* gaseous WF3(NH2)⁺, doublet, cation of: amidotrifluorotungsten: ωB97X-D3(BJ) maximum F–W–N valence angle 104 °